Formula	Space group	Theory	Band centre from the valence band top (filled shells, Se 4p) [eV]
Cs2Sn2Se3	P-1	r2SCAN+rVV10	-1.93